Relaxed structures from a DFT study of the reaction ZnEt2 → ZnEt* + Et* (dissociative adsorption) on bare monoclinic WO3(001)

They can include metastable forms and reference structures, such as a clean host or a free molecule. Learned potentials proposed many of the starting structures, and made any amorphous part.

A slab (C4H10O96W32Zn), relaxed in r2SCAN+rVV10 with the first 64 atoms held:
143
Lattice="10.4162 0 0 -0.0416 10.4161 0 0 0 32.5" pbc="T T F"
O 4.424 1.112 6
O 9.318 1.441 6.007
O 9.612 6.32 6
O 4.089 6.649 6.007
W 4.149 1.048 7.661
W 9.277 1.123 7.662
O 8.126 4.812 7.746
O 2.88 4.854 7.699
W 4.048 6.331 7.662
W 9.336 6.256 7.661
O 2.897 10.02 7.746
O 8.067 10.062 7.699
O 2.665 2.281 7.782
O 5.561 5.127 7.781
O 7.852 7.489 7.782
O 0.332 10.335 7.781
O 7.856 2.3 8.171
O 0.109 2.528 8.24
O 5.28 2.561 8.194
O 0.368 5.108 8.168
O 2.628 7.508 8.171
O 5.297 7.737 8.24
O 0.051 7.769 8.194
O 5.555 10.316 8.168
W 1.564 3.659 8.407
W 6.673 3.763 8.408
W 6.751 8.867 8.407
W 1.444 8.971 8.408
O 9.296 0.739 9.964
O 3.805 1.02 9.976
O 4.067 5.947 9.964
O 8.992 6.228 9.976
O 1.916 3.687 10.095
O 6.723 4.072 10.104
O 7.103 8.895 10.095
O 1.494 9.28 10.104
W 4.215 0.994 11.665
W 9.344 1.102 11.664
O 0.459 2.131 11.727
O 5.624 2.179 11.666
O 8.207 2.538 11.728
O 0.05 4.708 11.725
W 9.402 6.202 11.665
W 4.115 6.31 11.664
O 5.646 7.339 11.727
O 0.395 7.387 11.666
O 2.979 7.746 11.728
O 5.237 9.916 11.725
O 3.039 2.491 12.233
O 5.211 4.751 12.222
O 2.626 5.152 12.223
O 8.226 7.699 12.233
O -0.018 9.959 12.222
O 7.813 10.36 12.223
W 1.601 3.622 12.293
W 6.707 3.693 12.293
O 7.883 5.107 12.284
W 6.788 8.83 12.293
W 1.478 8.902 12.293
O 2.654 10.315 12.284
O 4.554 1.029 13.857
O 9.432 1.367 13.868
O 9.741 6.237 13.857
O 4.203 6.575 13.868
O 6.741 3.255 13.977
O 1.206 3.591 13.989
O 1.507 8.464 13.976
O 6.395 8.801 13.989
W 4.152 0.983 15.55
W 9.465 0.93 15.555
O 2.721 2.126 15.61
O 3.07 4.718 15.553
O 8.324 4.677 15.63
O 5.742 5.089 15.616
W 4.234 6.136 15.551
W 9.344 6.198 15.554
O 7.913 7.34 15.612
O 3.093 9.875 15.608
O 8.257 9.934 15.568
O 0.513 10.301 15.629
O 7.968 2.093 16.119
O 5.29 2.49 16.111
O 0.497 5.13 16.116
O 2.735 7.295 16.11
O 0.065 7.706 16.119
O 5.677 10.335 16.118
O 0.134 2.455 16.177
W 6.811 3.516 16.173
W 1.547 3.624 16.173
O 5.32 7.657 16.173
W 1.589 8.726 16.182
W 6.732 8.83 16.178
O 3.839 0.909 17.738
O 4.223 5.783 17.724
O 9.469 0.582 17.754
O 9.06 6.153 17.758
O 1.976 3.593 17.863
O 6.829 3.883 17.874
O 7.15 8.795 17.865
O 1.646 9.092 17.881
W 4.201 0.892 19.425
W 4.263 6.118 19.418
W 9.488 0.911 19.451
W 9.404 6.118 19.452
O 5.635 2.071 19.633
O 8.296 2.353 19.607
O 0.169 4.682 19.614
O 0.439 7.286 19.617
O 5.695 7.257 19.637
O 5.345 9.896 19.623
O 0.498 2.064 19.654
O 3.103 7.564 19.667
O 3.119 2.341 20.063
W 6.833 3.507 20.142
W 1.68 3.559 20.133
O 5.346 4.713 20.08
O 2.81 5.049 20.061
O 8.023 4.974 20.061
O 8.311 7.546 20.091
O 0.136 9.914 20.079
O 2.817 10.197 20.15
O 7.986 10.237 20.057
W 1.613 8.714 20.185
W 6.854 8.756 20.169
H 9.051 1.242 21.809
O 6.896 3.218 21.811
O 1.368 3.554 21.807
H 9.958 5.959 21.839
O 1.614 8.385 21.839
O 6.523 8.745 21.824
H 1.131 1.038 22.41
H 7.44 5.979 22.44
Zn 9.571 3.577 22.677
C 9.47 1.63 22.759
C 9.552 5.525 22.779
C 0.325 0.87 23.128
C 8.236 6.2 23.155
H 8.327 7.289 23.21
H 0.119 10.207 23.184
H 8.664 1.385 23.46
H 10.335 5.803 23.496
H 0.702 1.193 24.101
H 7.89 5.852 24.13

A slab (C4H10O96W32Zn), relaxed in r2SCAN+rVV10 with the first 64 atoms held:
143
Lattice="10.4162 0 0 -0.0416 10.4161 0 0 0 32.5" pbc="T T F"
O 4.424 1.112 6
O 9.318 1.441 6.007
O 9.612 6.32 6
O 4.089 6.649 6.007
W 4.149 1.048 7.661
W 9.277 1.123 7.662
O 8.126 4.812 7.746
O 2.88 4.854 7.699
W 4.048 6.331 7.662
W 9.336 6.256 7.661
O 2.897 10.02 7.746
O 8.067 10.062 7.699
O 2.665 2.281 7.782
O 5.561 5.127 7.781
O 7.852 7.489 7.782
O 0.332 10.335 7.781
O 7.856 2.3 8.171
O 0.109 2.528 8.24
O 5.28 2.561 8.194
O 0.368 5.108 8.168
O 2.628 7.508 8.171
O 5.297 7.737 8.24
O 0.051 7.769 8.194
O 5.555 10.316 8.168
W 1.564 3.659 8.407
W 6.673 3.763 8.408
W 6.751 8.867 8.407
W 1.444 8.971 8.408
O 9.296 0.739 9.964
O 3.805 1.02 9.976
O 4.067 5.947 9.964
O 8.992 6.228 9.976
O 1.916 3.687 10.095
O 6.723 4.072 10.104
O 7.103 8.895 10.095
O 1.494 9.28 10.104
W 4.215 0.994 11.665
W 9.344 1.102 11.664
O 0.459 2.131 11.727
O 5.624 2.179 11.666
O 8.207 2.538 11.728
O 0.05 4.708 11.725
W 9.402 6.202 11.665
W 4.115 6.31 11.664
O 5.646 7.339 11.727
O 0.395 7.387 11.666
O 2.979 7.746 11.728
O 5.237 9.916 11.725
O 3.039 2.491 12.233
O 5.211 4.751 12.222
O 2.626 5.152 12.223
O 8.226 7.699 12.233
O -0.018 9.959 12.222
O 7.813 10.36 12.223
W 1.601 3.622 12.293
W 6.707 3.693 12.293
O 7.883 5.107 12.284
W 6.788 8.83 12.293
W 1.478 8.902 12.293
O 2.654 10.315 12.284
O 4.554 1.029 13.857
O 9.432 1.367 13.868
O 9.741 6.237 13.857
O 4.203 6.575 13.868
O 6.742 3.25 13.976
O 1.201 3.594 13.988
O 1.509 8.457 13.975
O 6.387 8.801 13.987
W 4.144 0.989 15.548
O 3.065 4.718 15.549
W 4.24 6.126 15.548
W 9.469 0.92 15.555
O 2.719 2.133 15.6
O 8.322 4.676 15.616
O 5.744 5.082 15.603
W 9.336 6.202 15.552
O 7.91 7.345 15.604
O 3.091 9.876 15.602
O 8.247 9.934 15.558
O 0.513 10.29 15.619
O 7.972 2.091 16.127
O 5.295 2.49 16.121
O 0.485 5.128 16.124
O 2.74 7.287 16.113
O 0.067 7.701 16.126
O 5.666 10.335 16.121
O 0.137 2.445 16.18
W 6.82 3.511 16.172
W 1.539 3.628 16.173
O 5.319 7.649 16.175
W 1.598 8.716 16.177
W 6.722 8.834 16.175
O 9.471 0.539 17.741
O 3.807 0.925 17.733
O 4.24 5.741 17.725
O 9.015 6.156 17.753
O 1.974 3.602 17.86
O 6.855 3.908 17.868
O 7.134 8.804 17.863
O 1.672 9.086 17.875
W 9.533 0.848 19.446
W 4.179 0.961 19.418
W 4.302 6.055 19.421
W 9.382 6.181 19.441
O 8.309 2.34 19.546
O 0.499 2.057 19.605
O 5.631 2.09 19.551
O 0.156 4.694 19.6
O 0.444 7.28 19.573
O 5.681 7.26 19.625
O 3.115 7.526 19.682
O 5.321 9.922 19.661
O 0.15 9.864 20.019
O 3.089 2.344 20.064
W 6.921 3.477 20.11
W 1.612 3.593 20.13
O 5.38 4.69 20.068
O 2.816 5.03 20.077
O 8.063 4.969 20.138
O 8.286 7.561 20.053
O 7.977 10.233 20.052
W 1.688 8.687 20.167
W 6.795 8.795 20.16
O 2.819 10.19 20.151
H 9.008 1.428 21.545
H 10.139 5.945 21.749
O 6.915 3.09 21.763
O 1.294 3.561 21.8
O 1.62 8.381 21.826
O 6.514 8.727 21.825
H 0.264 1.185 22.167
C 9.64 1.359 22.453
C 9.972 6.122 22.826
H 9.169 9.662 22.802
H 9.586 7.141 22.928
Zn 9.454 3.223 23.009
H 8.023 5.23 23.115
H 0.562 6.105 23.247
C 9.103 0.214 23.303
C 9.057 5.068 23.441
H 8.044 0.344 23.534
H 9.644 0.148 24.249
H 9.046 5.198 24.528

A slab (C4H10O96W32Zn), relaxed in r2SCAN+rVV10 with the first 64 atoms held:
143
Lattice="10.4162 0 0 -0.0416 10.4161 0 0 0 32.5" pbc="T T F"
O 4.424 1.112 6
O 9.318 1.441 6.007
O 9.612 6.32 6
O 4.089 6.649 6.007
W 4.149 1.048 7.661
W 9.276 1.123 7.662
O 8.126 4.812 7.746
O 2.88 4.854 7.699
W 4.048 6.331 7.662
W 9.336 6.256 7.661
O 2.897 10.02 7.746
O 8.067 10.062 7.699
O 2.665 2.281 7.782
O 5.56 5.126 7.781
O 7.852 7.489 7.782
O 0.332 10.335 7.781
O 7.856 2.3 8.171
O 0.109 2.528 8.24
O 5.28 2.56 8.194
O 0.368 5.108 8.168
O 2.628 7.508 8.171
O 5.297 7.736 8.24
O 0.051 7.768 8.194
O 5.555 10.316 8.168
W 1.564 3.659 8.407
W 6.672 3.763 8.408
W 6.751 8.867 8.407
W 1.444 8.971 8.408
O 9.296 0.739 9.964
O 3.805 1.02 9.976
O 4.067 5.947 9.964
O 8.992 6.228 9.976
O 1.916 3.687 10.095
O 6.723 4.072 10.104
O 7.103 8.895 10.095
O 1.494 9.28 10.104
W 4.214 0.994 11.665
W 9.344 1.102 11.664
O 0.459 2.131 11.727
O 5.624 2.179 11.666
O 8.207 2.538 11.728
O 0.05 4.708 11.725
W 9.402 6.202 11.665
W 4.115 6.31 11.664
O 5.646 7.339 11.727
O 0.395 7.387 11.666
O 2.978 7.746 11.728
O 5.237 9.916 11.725
O 3.039 2.491 12.233
O 5.211 4.751 12.222
O 2.626 5.152 12.223
O 8.226 7.699 12.233
O -0.018 9.959 12.222
O 7.813 10.36 12.223
W 1.601 3.622 12.293
W 6.707 3.694 12.293
O 7.883 5.107 12.284
W 6.788 8.83 12.293
W 1.478 8.902 12.293
O 2.654 10.315 12.284
O 4.554 1.029 13.857
O 9.432 1.367 13.868
O 9.741 6.237 13.857
O 4.203 6.575 13.868
O 6.744 3.252 13.977
O 1.203 3.593 13.988
O 1.509 8.462 13.976
O 6.389 8.801 13.988
W 4.146 0.992 15.548
W 4.239 6.129 15.549
W 9.468 0.924 15.556
O 2.717 2.132 15.607
O 3.069 4.717 15.553
O 8.324 4.68 15.63
O 5.745 5.086 15.607
W 9.339 6.206 15.552
O 7.91 7.346 15.609
O 3.092 9.878 15.61
O 8.25 9.935 15.56
O 0.514 10.296 15.632
O 7.97 2.092 16.125
O 5.292 2.492 16.111
O 0.49 5.133 16.115
O 2.739 7.287 16.109
O 0.067 7.706 16.119
O 5.668 10.338 16.118
O 0.133 2.451 16.18
W 6.818 3.513 16.172
W 1.538 3.63 16.173
O 5.318 7.653 16.176
W 1.599 8.719 16.182
W 6.723 8.837 16.175
O 3.824 0.931 17.739
O 4.237 5.753 17.73
O 9.463 0.553 17.752
O 9.047 6.169 17.754
O 1.963 3.612 17.863
O 6.836 3.892 17.871
O 7.135 8.811 17.863
O 1.672 9.073 17.883
W 4.171 0.951 19.428
W 4.307 6.061 19.427
W 9.374 6.178 19.448
W 9.535 0.855 19.458
O 0.501 2.064 19.606
O 5.635 2.075 19.617
O 8.309 2.351 19.568
O 0.142 4.696 19.644
O 0.454 7.269 19.618
O 5.695 7.255 19.62
O 3.128 7.538 19.714
O 5.318 9.913 19.656
O 3.093 2.357 20.047
O 8.299 7.581 20.044
O 0.15 9.865 20.017
W 6.91 3.47 20.128
W 1.618 3.599 20.134
O 5.363 4.686 20.078
O 2.804 5.044 20.072
O 8.028 4.988 20.077
O 7.973 10.246 20.064
W 1.681 8.677 20.183
W 6.799 8.801 20.158
O 2.812 10.199 20.153
H 8.992 1.516 21.567
O 6.954 3.158 21.795
O 1.333 3.54 21.811
O 1.614 8.4 21.847
O 6.512 8.718 21.821
H 10.233 5.989 21.982
H 0.267 1.137 22.077
H 8.477 6.04 22.332
C 9.667 1.339 22.426
H 9.116 9.646 22.683
C 9.473 6.077 22.777
Zn 9.683 3.164 23.134
C 9.124 0.171 23.241
H 9.603 7.08 23.195
H 8.087 0.334 23.539
C 9.654 4.972 23.825
H 9.712 0.027 24.149
H 0.189 5.117 24.348
H 8.869 5.067 24.581

A slab (C4H10O96W32Zn), relaxed in r2SCAN+rVV10 with the first 64 atoms held:
143
Lattice="10.4162 0 0 -0.0416 10.4161 0 0 0 32.5" pbc="T T F"
O 4.424 1.112 6
O 9.318 1.441 6.007
O 9.612 6.32 6
O 4.089 6.649 6.007
W 4.149 1.048 7.661
W 9.277 1.123 7.662
O 8.126 4.812 7.746
O 2.88 4.854 7.699
W 4.048 6.331 7.662
W 9.336 6.256 7.661
O 2.897 10.02 7.746
O 8.067 10.062 7.699
O 2.665 2.281 7.782
O 5.561 5.127 7.781
O 7.852 7.489 7.782
O 0.332 10.335 7.781
O 7.856 2.3 8.171
O 0.109 2.528 8.24
O 5.28 2.561 8.194
O 0.368 5.108 8.168
O 2.628 7.508 8.171
O 5.297 7.737 8.24
O 0.051 7.769 8.194
O 5.555 10.316 8.168
W 1.564 3.659 8.407
W 6.673 3.763 8.408
W 6.751 8.867 8.407
W 1.444 8.971 8.408
O 9.296 0.739 9.964
O 3.805 1.02 9.976
O 4.067 5.947 9.964
O 8.992 6.228 9.976
O 1.916 3.687 10.095
O 6.723 4.072 10.104
O 7.103 8.895 10.095
O 1.494 9.28 10.104
W 4.215 0.994 11.665
W 9.344 1.102 11.664
O 0.459 2.131 11.727
O 5.624 2.179 11.666
O 8.207 2.538 11.728
O 0.05 4.708 11.725
W 9.402 6.202 11.665
W 4.115 6.31 11.664
O 5.646 7.339 11.727
O 0.395 7.387 11.666
O 2.979 7.746 11.728
O 5.237 9.916 11.725
O 3.039 2.491 12.233
O 5.211 4.751 12.222
O 2.626 5.152 12.223
O 8.226 7.699 12.233
O -0.018 9.959 12.222
O 7.813 10.36 12.223
W 1.601 3.622 12.293
W 6.707 3.693 12.293
O 7.883 5.107 12.284
W 6.788 8.83 12.293
W 1.478 8.902 12.293
O 2.654 10.315 12.284
O 4.554 1.029 13.857
O 9.432 1.367 13.868
O 9.741 6.237 13.857
O 4.203 6.575 13.868
O 6.737 3.253 13.974
O 1.19 3.622 13.989
O 1.515 8.461 13.975
O 6.367 8.815 13.983
W 4.123 1.014 15.544
O 2.691 2.128 15.54
O 3.066 4.699 15.499
W 4.243 6.11 15.538
W 9.307 6.231 15.542
W 9.464 0.9 15.585
O 8.33 4.681 15.631
O 5.756 5.089 15.57
O 7.875 7.344 15.553
O 3.092 9.876 15.634
O 8.232 9.92 15.562
O 0.514 10.284 15.64
O 7.939 2.096 16.086
O 0.132 2.49 16.119
O 5.269 2.506 16.11
W 1.517 3.65 16.111
O 2.721 7.257 16.088
O 0.05 7.712 16.098
O 5.646 10.346 16.149
W 6.817 3.511 16.159
O 0.487 5.148 16.151
O 5.29 7.653 16.161
W 1.606 8.7 16.17
W 6.687 8.847 16.159
O 9.449 0.704 17.697
O 3.743 1.02 17.733
O 4.236 5.668 17.669
O 8.957 6.253 17.727
O 2.026 3.556 17.818
O 7.102 8.753 17.845
O 6.851 3.919 17.857
O 1.682 8.992 17.883
W 4.154 1.002 19.41
O 0.597 1.952 19.404
W 4.226 5.897 19.382
W 9.284 6.246 19.42
W 9.421 0.631 19.52
O 5.671 2.037 19.494
O 8.344 2.366 19.526
O 0.03 4.609 19.452
O 5.66 7.178 19.598
O 5.217 9.866 19.619
O 0.456 7.128 19.686
O 3.157 7.49 19.734
W 1.398 3.497 19.809
O 2.73 4.986 19.885
O 0.083 9.672 19.872
O 7.825 10.206 19.938
O 5.354 4.638 20.042
O 8.277 7.631 20.038
W 6.987 3.417 20.067
W 1.736 8.624 20.146
W 6.603 8.697 20.099
O 2.746 10.185 20.085
O 3.146 2.34 20.169
O 8.049 5.014 20.151
C 9.751 1.222 21.638
O 1.312 3.52 21.595
O 6.897 3.054 21.723
H 0.415 1.122 21.803
H 9.488 2.262 21.829
O 1.632 8.435 21.826
O 6.401 8.668 21.779
H 5.306 1.05 21.944
Zn 2.685 2.56 22.413
H 9.184 9.652 22.396
H 4.056 10.24 22.419
H 7.93 0.426 22.526
C 9.009 0.29 22.591
C 4.744 0.624 22.786
H 5.498 0.154 23.421
C 3.969 1.703 23.536
H 9.306 0.49 23.627
H 4.645 2.478 23.906
H 3.451 1.284 24.401

A slab (C4H10O96W32Zn), relaxed in r2SCAN+rVV10 with the first 64 atoms held:
143
Lattice="10.4162 0 0 -0.0416 10.4161 0 0 0 32.5" pbc="T T F"
O 4.424 1.112 6
O 9.318 1.441 6.007
O 9.612 6.32 6
O 4.089 6.649 6.007
W 4.149 1.048 7.661
W 9.277 1.123 7.662
O 8.126 4.812 7.746
O 2.88 4.854 7.699
W 4.048 6.331 7.662
W 9.336 6.256 7.661
O 2.897 10.02 7.746
O 8.067 10.062 7.699
O 2.665 2.281 7.782
O 5.561 5.127 7.781
O 7.852 7.489 7.782
O 0.332 10.335 7.781
O 7.856 2.3 8.171
O 0.109 2.528 8.24
O 5.28 2.561 8.194
O 0.368 5.108 8.168
O 2.628 7.508 8.171
O 5.297 7.737 8.24
O 0.051 7.769 8.194
O 5.555 10.316 8.168
W 1.564 3.659 8.407
W 6.673 3.763 8.408
W 6.751 8.867 8.407
W 1.444 8.971 8.408
O 9.296 0.739 9.964
O 3.805 1.02 9.976
O 4.067 5.947 9.964
O 8.992 6.228 9.976
O 1.916 3.687 10.095
O 6.723 4.072 10.104
O 7.103 8.895 10.095
O 1.494 9.28 10.104
W 4.215 0.994 11.665
W 9.344 1.102 11.664
O 0.459 2.131 11.727
O 5.624 2.179 11.666
O 8.207 2.538 11.728
O 0.05 4.708 11.725
W 9.402 6.202 11.665
W 4.115 6.31 11.664
O 5.646 7.339 11.727
O 0.395 7.387 11.666
O 2.979 7.746 11.728
O 5.237 9.916 11.725
O 3.039 2.491 12.233
O 5.211 4.751 12.222
O 2.626 5.152 12.223
O 8.226 7.699 12.233
O -0.018 9.959 12.222
O 7.813 10.36 12.223
W 1.601 3.622 12.293
W 6.707 3.693 12.293
O 7.883 5.107 12.284
W 6.788 8.83 12.293
W 1.478 8.902 12.293
O 2.654 10.315 12.284
O 4.554 1.029 13.857
O 9.432 1.367 13.868
O 9.741 6.237 13.857
O 4.203 6.575 13.868
O 6.737 3.253 13.975
O 1.19 3.622 13.989
O 1.515 8.461 13.975
O 6.367 8.814 13.983
W 4.124 1.015 15.544
O 2.691 2.127 15.54
O 3.067 4.698 15.498
W 4.243 6.109 15.537
W 9.307 6.232 15.543
W 9.464 0.899 15.585
O 8.33 4.681 15.63
O 5.756 5.089 15.57
O 7.875 7.344 15.552
O 3.093 9.876 15.634
O 8.233 9.919 15.562
O 0.515 10.284 15.64
O 7.939 2.095 16.086
O 0.132 2.49 16.119
O 5.27 2.506 16.11
W 1.516 3.65 16.11
O 2.721 7.256 16.089
O 0.05 7.712 16.097
O 5.647 10.346 16.149
W 6.818 3.511 16.158
O 0.487 5.148 16.15
O 5.289 7.653 16.161
W 1.607 8.7 16.17
W 6.687 8.846 16.158
O 9.448 0.704 17.697
O 3.745 1.019 17.733
O 4.236 5.667 17.669
O 8.958 6.252 17.723
O 2.027 3.556 17.818
O 7.102 8.752 17.844
O 6.852 3.919 17.857
O 1.682 8.992 17.883
W 4.156 1.001 19.409
O 0.598 1.95 19.403
O 0.029 4.608 19.449
W 4.226 5.896 19.381
W 9.285 6.245 19.416
W 9.422 0.631 19.52
O 5.672 2.036 19.494
O 8.345 2.365 19.527
O 5.659 7.178 19.597
O 5.218 9.865 19.62
O 0.456 7.127 19.683
O 3.157 7.49 19.733
W 1.397 3.497 19.807
O 2.73 4.985 19.884
O 0.082 9.67 19.87
O 7.825 10.205 19.938
O 5.354 4.638 20.041
O 8.278 7.63 20.034
W 6.988 3.417 20.067
O 8.049 5.014 20.149
W 1.737 8.624 20.144
W 6.604 8.696 20.099
O 2.747 10.184 20.085
O 3.146 2.339 20.168
C 9.753 1.22 21.638
O 1.312 3.519 21.593
O 6.897 3.056 21.723
H 0.418 1.12 21.803
H 9.49 2.26 21.831
O 1.63 8.434 21.824
O 6.404 8.665 21.778
H 5.307 1.048 21.941
Zn 2.685 2.558 22.41
H 9.186 9.649 22.395
H 4.057 10.237 22.419
H 7.932 0.423 22.525
C 9.011 0.287 22.591
C 4.745 0.623 22.784
H 5.501 0.155 23.419
C 3.971 1.702 23.533
H 9.307 0.486 23.627
H 4.647 2.479 23.899
H 3.454 1.285 24.4

A slab (C4H10O96W32Zn), relaxed in r2SCAN+rVV10 with the first 64 atoms held:
143
Lattice="10.4162 0 0 -0.0416 10.4161 0 0 0 32.5" pbc="T T F"
O 4.424 1.112 6
O 9.318 1.441 6.007
O 9.612 6.32 6
O 4.089 6.649 6.007
W 4.149 1.048 7.661
W 9.277 1.123 7.662
O 8.126 4.812 7.746
O 2.88 4.854 7.699
W 4.048 6.331 7.662
W 9.336 6.256 7.661
O 2.897 10.02 7.746
O 8.067 10.062 7.699
O 2.665 2.281 7.782
O 5.561 5.127 7.781
O 7.852 7.489 7.782
O 0.332 10.335 7.781
O 7.856 2.3 8.171
O 0.109 2.528 8.24
O 5.28 2.561 8.194
O 0.368 5.108 8.168
O 2.628 7.508 8.171
O 5.297 7.737 8.24
O 0.051 7.769 8.194
O 5.555 10.316 8.168
W 1.564 3.659 8.407
W 6.673 3.763 8.408
W 6.751 8.867 8.407
W 1.444 8.971 8.408
O 9.296 0.739 9.964
O 3.805 1.02 9.976
O 4.067 5.947 9.964
O 8.992 6.228 9.976
O 1.916 3.687 10.095
O 6.723 4.072 10.104
O 7.103 8.895 10.095
O 1.494 9.28 10.104
W 4.215 0.994 11.665
W 9.344 1.102 11.664
O 0.459 2.131 11.727
O 5.624 2.179 11.666
O 8.207 2.538 11.728
O 0.05 4.708 11.725
W 9.402 6.202 11.665
W 4.115 6.31 11.664
O 5.646 7.339 11.727
O 0.395 7.387 11.666
O 2.979 7.746 11.728
O 5.237 9.916 11.725
O 3.039 2.491 12.233
O 5.211 4.751 12.222
O 2.626 5.152 12.223
O 8.226 7.699 12.233
O -0.018 9.959 12.222
O 7.813 10.36 12.223
W 1.601 3.622 12.293
W 6.707 3.693 12.293
O 7.883 5.107 12.284
W 6.788 8.83 12.293
W 1.478 8.902 12.293
O 2.654 10.315 12.284
O 4.554 1.029 13.857
O 9.432 1.367 13.868
O 9.741 6.237 13.857
O 4.203 6.575 13.868
O 6.738 3.257 13.975
O 1.191 3.621 13.989
O 1.516 8.463 13.976
O 6.369 8.814 13.984
W 4.126 1.018 15.544
O 2.691 2.128 15.545
O 3.067 4.7 15.504
W 4.241 6.111 15.538
W 9.308 6.233 15.543
W 9.464 0.902 15.583
O 8.329 4.683 15.634
O 5.755 5.091 15.581
O 7.876 7.347 15.555
O 3.094 9.879 15.639
O 8.235 9.92 15.565
O 0.516 10.287 15.643
O 7.94 2.095 16.084
O 0.129 2.489 16.123
O 5.271 2.509 16.106
W 1.515 3.651 16.115
O 0.486 5.149 16.147
O 2.721 7.259 16.086
O 0.051 7.714 16.097
O 5.65 10.347 16.145
W 6.82 3.513 16.163
O 5.289 7.654 16.163
W 1.607 8.703 16.17
W 6.687 8.847 16.16
O 9.445 0.702 17.701
O 3.765 1.027 17.735
O 4.227 5.677 17.681
O 8.961 6.255 17.724
O 2.014 3.562 17.821
O 7.097 8.758 17.849
O 6.853 3.906 17.864
O 1.687 8.991 17.884
W 4.148 1.015 19.418
O 0.59 1.964 19.42
W 4.229 5.903 19.393
W 9.288 6.25 19.417
W 9.424 0.645 19.519
O 5.671 2.038 19.541
O 0.044 4.626 19.463
O 8.348 2.366 19.552
O 5.66 7.181 19.604
O 5.217 9.871 19.634
O 0.459 7.139 19.682
W 1.409 3.506 19.835
O 3.157 7.492 19.752
O 2.732 4.986 19.905
O 0.084 9.68 19.861
O 7.833 10.209 19.941
O 5.359 4.641 20.043
O 8.28 7.633 20.036
O 3.121 2.341 20.146
W 6.987 3.423 20.088
O 8.051 5.018 20.144
W 1.732 8.627 20.147
W 6.604 8.707 20.101
O 2.741 10.19 20.081
O 1.27 3.509 21.617
C 9.758 1.181 21.663
O 6.922 3.089 21.75
H 0.425 1.004 21.803
O 1.617 8.454 21.828
O 6.408 8.676 21.781
H 9.554 2.229 21.877
H 4.402 0.003 22.017
H 9.131 9.627 22.411
Zn 2.17 2.146 22.501
C 8.996 0.269 22.62
H 7.921 0.446 22.555
H 5.155 1.524 22.569
C 4.582 0.647 22.883
H 5.232 0.063 23.541
C 3.269 1.01 23.575
H 9.297 0.448 23.658
H 2.69 0.114 23.81
H 3.454 1.534 24.516

A slab (C4H10O96W32Zn), relaxed in r2SCAN+rVV10 with the first 64 atoms held:
143
Lattice="10.4162 0 0 -0.0416 10.4161 0 0 0 32.5" pbc="T T F"
O 4.424 1.112 6
O 9.318 1.441 6.007
O 9.612 6.32 6
O 4.089 6.649 6.007
W 4.149 1.048 7.661
W 9.276 1.123 7.662
O 8.126 4.812 7.746
O 2.88 4.854 7.699
W 4.048 6.331 7.662
W 9.336 6.256 7.661
O 2.897 10.02 7.746
O 8.067 10.062 7.699
O 2.665 2.281 7.782
O 5.56 5.126 7.781
O 7.852 7.489 7.782
O 0.332 10.335 7.781
O 7.856 2.3 8.171
O 0.109 2.528 8.24
O 5.28 2.56 8.194
O 0.368 5.108 8.168
O 2.628 7.508 8.171
O 5.297 7.736 8.24
O 0.051 7.768 8.194
O 5.555 10.316 8.168
W 1.564 3.659 8.407
W 6.672 3.763 8.408
W 6.751 8.867 8.407
W 1.444 8.971 8.408
O 9.296 0.739 9.964
O 3.805 1.02 9.976
O 4.067 5.947 9.964
O 8.992 6.228 9.976
O 1.916 3.687 10.095
O 6.723 4.072 10.104
O 7.103 8.895 10.095
O 1.494 9.28 10.104
W 4.214 0.994 11.665
W 9.344 1.102 11.664
O 0.459 2.131 11.727
O 5.624 2.179 11.666
O 8.207 2.538 11.728
O 0.05 4.708 11.725
W 9.402 6.202 11.665
W 4.115 6.31 11.664
O 5.646 7.339 11.727
O 0.395 7.387 11.666
O 2.978 7.746 11.728
O 5.237 9.916 11.725
O 3.039 2.491 12.233
O 5.211 4.751 12.222
O 2.626 5.152 12.223
O 8.226 7.699 12.233
O -0.018 9.959 12.222
O 7.813 10.36 12.223
W 1.601 3.622 12.293
W 6.707 3.694 12.293
O 7.883 5.107 12.284
W 6.788 8.83 12.293
W 1.478 8.902 12.293
O 2.654 10.315 12.284
O 4.554 1.029 13.857
O 9.432 1.367 13.868
O 9.741 6.237 13.857
O 4.203 6.575 13.868
O 6.737 3.255 13.975
O 1.189 3.621 13.989
O 1.515 8.462 13.976
O 6.368 8.815 13.984
W 4.125 1.018 15.545
O 2.691 2.128 15.54
O 3.066 4.7 15.5
W 4.243 6.111 15.538
W 9.307 6.234 15.543
W 9.464 0.901 15.584
O 8.329 4.683 15.633
O 5.755 5.09 15.578
O 7.874 7.347 15.554
O 3.093 9.879 15.64
O 8.234 9.92 15.564
O 0.515 10.286 15.642
O 7.94 2.096 16.085
O 0.13 2.489 16.122
O 5.27 2.509 16.109
W 1.515 3.651 16.111
O 2.721 7.258 16.086
O 0.05 7.713 16.095
O 5.648 10.348 16.147
W 6.82 3.513 16.162
O 0.485 5.148 16.151
O 5.289 7.654 16.162
W 1.607 8.701 16.169
W 6.687 8.848 16.16
O 9.444 0.701 17.699
O 3.756 1.029 17.739
O 4.233 5.675 17.676
O 8.954 6.257 17.721
O 2.026 3.556 17.815
O 7.096 8.759 17.848
O 6.856 3.911 17.863
O 1.682 8.986 17.883
W 4.147 1.012 19.42
O 0.594 1.956 19.404
O 0.035 4.616 19.431
W 4.227 5.901 19.388
W 9.281 6.249 19.414
W 9.422 0.639 19.519
O 5.667 2.045 19.523
O 8.347 2.364 19.549
O 5.655 7.187 19.601
O 5.215 9.876 19.643
O 0.453 7.127 19.69
O 3.151 7.487 19.746
W 1.397 3.505 19.812
O 2.733 4.979 19.89
O 0.078 9.67 19.86
O 7.828 10.21 19.944
O 5.362 4.646 20.044
O 8.275 7.633 20.031
W 6.986 3.42 20.082
W 1.728 8.624 20.145
W 6.602 8.706 20.104
O 2.736 10.184 20.073
O 3.123 2.332 20.173
O 8.055 5.015 20.152
O 1.264 3.526 21.594
C 9.773 1.189 21.653
O 6.906 3.073 21.741
H 0.443 1.048 21.797
O 1.621 8.452 21.827
O 6.413 8.666 21.785
H 9.542 2.232 21.866
H 5.195 1.237 22.192
H 4.144 10.177 22.179
H 9.178 9.621 22.393
Zn 2.351 2.289 22.46
C 9.028 0.259 22.606
H 7.95 0.42 22.551
C 4.602 0.55 22.809
H 5.316 0.061 23.476
H 9.334 0.439 23.643
C 3.509 1.275 23.59
H 2.902 0.567 24.158
H 3.942 1.978 24.307
